YPd2ZnGa2 in P-3m1, (11-20) surface, 6.4 Å film by r²SCAN → mean NN distance 2.609 Å, slab thickness d between the centres of the outermost atoms 4.616 Å, shortest interatomic distance 2.453 Å
(110)-oriented intermetallic SrSc4Zn5 surface in P4/mmm, 9.6 Å thick layer by r²SCAN → mean NN distance 2.859 Å, slab thickness d between the centres of the outermost atoms 8.820 Å, shortest interatomic distance 2.695 Å
PtZn3 in Pmmn, (100) surface, 4.4 Å film by r²SCAN → mean NN distance 2.562 Å, slab thickness d between the centres of the outermost atoms 2.462 Å, shortest interatomic distance 2.528 Å
(101)-oriented ordered CoGa0.8Al0.2 surface in P4/mmm, 11.1 Å thick layer by r²SCAN (remark: doubtful) → mean NN distance 2.436 Å, slab thickness d between the centres of the outermost atoms 10.61 Å, shortest interatomic distance 2.379 Å
(0001)-oriented intermetallic Mg6Rh2Pd surface in P-3m1, 16.9 Å thick layer by r²SCAN → mean NN distance 2.664 Å, slab thickness d between the centres of the outermost atoms 15.70 Å, shortest interatomic distance 2.540 Å
(10-10)-oriented intermetallic EuCdSn surface in P63mc, 8.5 Å thick layer by PBEsol → mean NN distance 3.042 Å, slab thickness d between the centres of the outermost atoms 7.299 Å, shortest interatomic distance 2.882 Å
(100)-oriented intermetallic TiPtNiZn surface in I-4m2, 3.8 Å thick layer by r²SCAN → mean NN distance 2.494 Å, slab thickness d between the centres of the outermost atoms 2.378 Å, shortest interatomic distance 2.418 Å
(100)-oriented SrGeOSe2 surface in P212121, 9.3 Å thick layer by HSE06 → mean NN distance 2.109 Å, slab thickness d between the centres of the outermost atoms 9.295 Å, shortest interatomic distance 1.710 Å
intermetallic Mn2Fe3Al4, (10-10)-oriented slab, slab thickness of about 14 Å, indexed in the ordered cell, Al atoms nearest the surface replaced with Ga by PBEsol → mean NN distance 2.387 Å, thickness t measured between outermost atomic centres 13.03 Å, nearest-neighbor distance between a substituted site and the rest of the film 2.414 Å
(11-20)-oriented ordered Cd0.2Zn0.8S0.4Te0.6 surface in R3m, 4.2 Å thick layer by HSE06 → mean NN distance 2.414 Å, slab thickness d between the centres of the outermost atoms 2.797 Å, shortest interatomic distance 2.265 Å
MgCN2 (magnesium cyanamide) in I-42d, (110) face, 12.6 Å thick layer by HSE06 (remark: doubtful: the cells may differ in a second way, such as a distortion that only some of them made, so their differences needn't come from the stated change) → mean NN distance 1.412 Å, slab thickness d between the centres of the outermost atoms 10.45 Å
Y2ZrAs3 in I4/mmm, (100) surface, 8.0 Å film by r²SCAN → mean NN distance 2.745 Å, slab thickness d between the centres of the outermost atoms 6.299 Å, shortest interatomic distance 2.647 Å
(110)-oriented intermetallic Ti5Ru4Al surface in P4/mmm, 4.3 Å thick layer by r²SCAN → mean NN distance 2.491 Å, slab thickness d between the centres of the outermost atoms 2.179 Å, shortest interatomic distance 2.436 Å
(11-20)-oriented intermetallic Sr2IrZn surface in R3m, 10.8 Å thick layer by r²SCAN → mean NN distance 2.751 Å, slab thickness d between the centres of the outermost atoms 8.747 Å, shortest interatomic distance 2.418 Å
Mg2HgSe3 (magnesium mercury selenide) in Cc, (010) face, 19.1 Å thick layer by HSE06 → mean NN distance 2.567 Å, slab thickness d between the centres of the outermost atoms 17.28 Å, shortest interatomic distance 2.504 Å
Mg2CdZn2Se5 in Imm2, (100) surface, 4.1 Å film by HSE06 → mean NN distance 2.429 Å, slab thickness d between the centres of the outermost atoms 2.929 Å, shortest interatomic distance 2.375 Å